Calculated properties

- tetragonal Zr3ZnIn2(110) surface (P4/mmm), 4.4 Å thick: PBEsol γ_surf 1.54 J/m²
- YbNi2P2 (I4/mmm), (100) surface, 11.5 Å film: MACE-MPA-0 (machine-learned potential) γ_surf 1.37 J/m²
- TiTa2NbC4 (P4/mmm), (110) surface, 6.6 Å film: PBEsol γ_surf 1.74 J/m²
- Ba3SrPt3 (R-3), (0001) surface, 12.0 Å film: r²SCAN+SOC γ_surf 0.41 J/m²
- anti-PbCl2-type Rb2Te(110) surface, 9.4 Å thick: HSE06 γ_surf 0.17 J/m²
- monoclinic V8AlGe2(001) surface (C2/m), 11.2 Å thick: PBEsol γ_surf 2.64 J/m²
- rhombohedral Ti3Nb2Al2(0001) surface (R-3m), 6.7 Å thick: PET-OMAD-S (machine-learned potential) γ_surf 2.33 J/m²
- monoclinic MgAg8In2(110) surface (C2/m), 8.1 Å thick: PBEsol γ_surf 1.09 J/m²
- monoclinic Zn4SSe3(010) surface (Cm), 5.9 Å thick: SevenNet-0 (machine-learned potential) γ_surf 0.37 J/m²
- tetragonal IrRh8(001) surface (I4/mmm), 3.8 Å thick: r2SCAN γ_surf 2.72 J/m²
- tetragonal ZnAl(100) surface (P4/nmm), 12.7 Å thick: LDA (remark: doubtful: it includes the strain energy of another functional's geometry) γ_surf 1.08 J/m²
- Mg4ScSe5 (I4/mmm), (001) surface, 13.7 Å film: r2SCAN γ_surf 0.40 J/m²
- rhombohedral BaAgZn2(11-20) surface (R3m), 11.2 Å thick: r2SCAN γ_surf 0.70 J/m²
- tetragonal ScRuNiSi2(100) surface (I-4m2), 7.7 Å thick: PBEsol γ_surf 2.31 J/m²
- trigonal MgLa3Al2(11-20) surface (P-3m1), 8.0 Å thick: PET-OMat-S (machine-learned potential) γ_surf 0.78 J/m²
- cubic MnPd2In(110) surface (Fm-3m), 8.9 Å thick: SevenNet-0 (machine-learned potential) γ_surf 0.92 J/m²
- trigonal TaMoAs2(10-10) surface (P-3m1), 8.6 Å thick: HSE06 (remark: doubtful: it includes the strain energy of another functional's geometry) γ_surf 1.64 J/m²
- tetragonal AgInSn2(110) surface (P4/mmm), 7.0 Å thick: r2SCAN γ_surf 0.36 J/m²
- Zr3NbC2N2 (R-3m), (11-20) surface, 8.1 Å film: MACE-MPA-0 (machine-learned potential) γ_surf 2.67 J/m²
- tetragonal RbNaO(100) surface (P4/nmm), 4.0 Å thick: WC (remark: doubtful: it includes the strain energy of another functional's geometry) γ_surf 0.13 J/m²
- tetragonal AuAg4(110) surface (I4/mmm), 8.1 Å thick: MS0 (remark: doubtful: it includes the strain energy of another functional's geometry) γ_surf 1.03 J/m²
- monoclinic Y2Zr2O7(010) surface (C2/m), 4.7 Å thick: HSE06 γ_surf 1.31 J/m²
- cubic PdHg(001) surface (P2_13), 5.2 Å thick: WC (remark: doubtful: it includes the strain energy of another functional's geometry) γ_surf 1.25 J/m²
- Sr6Pt2Pd (P-31m), (10-11) surface, 14.1 Å film: LDA (remark: doubtful: it includes the strain energy of another functional's geometry) γ_surf 0.73 J/m²
- YCoAl2 (Cmcm), (001) surface, 14.0 Å film: HSE06 (remark: doubtful: it includes the strain energy of another functional's geometry) γ_surf 1.67 J/m²
- monoclinic Pd5Ge(110) surface (C2/m), 8.9 Å thick: HISS (remark: doubtful: it includes the strain energy of another functional's geometry) γ_surf 1.32 J/m²
- rhombohedral ThNF(10-10) surface (R-3m), 5.7 Å thick: PET-MAD-S 1.6 (machine-learned potential) γ_surf 1.38 J/m²
- tetragonal Ba3Ca(110) surface (P4/mmm), 10.1 Å thick: PBEsol γ_surf 0.39 J/m²
- rhombohedral Ni3Si4(11-20) surface (R-3m), 7.2 Å thick: PBEsol γ_surf 1.89 J/m²
- orthorhombic GaAlNAs(100) surface (Pmn2_1), 6.9 Å thick: HISS (remark: doubtful: it includes the strain energy of another functional's geometry) γ_surf 0.71 J/m²
- BaZnOS (Pca21), (100) surface, 15.6 Å film: SevenNet-l3i5 (machine-learned potential) γ_surf 0.31 J/m²
- tetragonal MnCo8(001) surface (I4/mmm), 5.2 Å thick: MEAM (force field) γ_surf 2.07 J/m²